First-principles data

Within r2SCAN0, Cl6Fr2KY (space group Fm-3m) is found to have a volume per atom of 35.3 A^3/atom.
OS7 (space group Cc) was studied in r2SCAN+D4, where its ΔH_f equals -0.12 eV per atom.
Within HSE06, CsFHfO2 (space group P4/mmm) is found to have a calculated minimum direct energy gap of 4.82 eV.
BeLuPt2Si (space group P4/nmm) was studied in r2SCAN, where its calculated energy band gap equals 0.00 eV.
Ca3Ni4Si4Ti3 (space group P-3m1) was studied in PBE, where its volume per atom equals 19.9 A^3/atom.
Within PBE, Al3C2Fe10Zn3 (space group Pmm2) is found to have a ΔH_f of -0.11 eV per atom.
Within HSE06, AlCl6CuMg (space group P1) is found to have a calculated energy band gap of 4.35 eV.
Within r2SCAN, CsNiScTe3 (space group Cmcm) is found to have a crystal density of 5.15 g/cm³, a cohesive energy of 3.70 eV per atom and a density of states at the Fermi level of 0.228 per eV per atom.
Within r2SCAN, BaCuSe2 (space group P4/nmm) is found to have a volume per atom of 24.6 A^3/atom.
BCrNi (space group Pnma) (spin-unpolarized) was studied in r2SCAN, where its crystal density equals 7.52 g/cm³, its cohesive energy equals 4.98 eV per atom and its density of states at the Fermi level equals 0.732 per eV per atom.
Within DD-RSH-CAM with spin-orbit coupling, CaI3In (space group Cmcm) is found to have a calculated smallest vertical gap relative to the band gap E_g, both from DD-RSH-CAM of 0.16 eV.
Na6Mn5Se8 (space group C2) was studied in r2SCAN, where its volume per atom equals 25.2 A^3/atom.
Within r2SCAN, Fe3K4O8Ru (space group P-4) is found to have a crystal density of 3.56 g/cm³, a decomposition energy ΔE_d (compound minus competing phases) of 104 meV per atom and a cohesive energy of 4.48 eV per atom.
Sc2CoIn (space group P4/mmm) was studied in PBEsol (remark: the magnetic order is undecided), where its maximum local magnetic moment equals 0.71 Bohr magnetons, its saturation magnetisation μ_0M_s equals 0.08 T, its Fermi-level spin polarization magnitude equals 16 % and its E(lowest non-FM order) − E(FM) equals 4 meV per magnetic atom.
Within r2SCAN, AsNaO6Rh2 (space group C2/m) is found to have a calculated minimum direct energy gap of 2.25 eV.
Within PBE, TbFeH3 (space group Pm-3m) is found to have a ΔH_f of -0.40 eV per atom.
Within HSE06, BiHgRbSr (space group F-43m) is found to have a calculated energy band gap of 1.18 eV.
Within r2SCAN+D4, La4O4Se3 (space group C2/m) is found to have a net magnetic moment μ of 0.00 μ_B/atom.
CrO6Ti3 (space group Ia-3) was studied in r2SCAN+U+rVV10, where its decomposition energy ΔE_d (compound minus competing phases) equals 6 meV per atom.
Within PBE, cubic GaSb is found to have a volume per atom of 30.0 A^3/atom.
Within r2SCAN, NbFeH3 (space group Cmcm) is found to have a calculated energy band gap of 0.00 eV.
Within r2SCAN+rVV10, BaF3Li (space group Pm-3m) is found to have a ΔH_f of -3.85 eV per atom.
Within r2SCAN, Mn3Ru (space group Fm-3m) is found to have a ΔH_f of -0.12 eV per atom.
Within r2SCAN, CdMgP4Si2 (space group Pc) (gap: HSE06, wavelength: 589, thickness: 500) is found to have a calculated Kane energy E_P of the lowest direct interband transition of 0.00 eV.
Within r2SCAN with spin-orbit coupling, Cs2ZrF6 (space group P63mc) is found to have a VBM spin splitting (r2SCAN) of 0.000 meV, a r²SCAN spin-splitting energy ΔE at the CBM of 0.000 meV, an α_R (CBM, r2SCAN) of 0.00 eV Å and a valley splitting Δ_v of the valence band edge at the r²SCAN level of 0.000 meV.
Cs2H4Sr (space group I4/mmm) was studied in r2SCAN, where its net magnetic moment μ equals 0.00 μ_B/atom.
FeO6ReV (space group P-42_1m) was studied in r2SCAN+rVV10, where its volume per atom equals 10.3 A^3/atom.
K3Pd2F12 (space group P-4m2) was studied in r2SCAN, where its calculated energy band gap equals 0.00 eV.
Within r2SCAN+U, O8U3 (space group Ama2) is found to have a B_0 of 157 GPa.
TiV3 (space group P4/mmm) was studied in PBE, where its ΔH_f equals 0.08 eV per atom.
CaEuP4Ru4 (space group P4/mmm) was studied in r2SCAN, where its B_0 equals 95 GPa.
GaHgSr (space group P6_3/mmc) was studied in r2SCAN, where its crystal density equals 7.42 g/cm³, its decomposition energy ΔE_d (compound minus competing phases) equals 54 meV per atom, its cohesive energy equals 2.23 eV per atom and its density of states at the Fermi level equals 0.49 per eV per atom.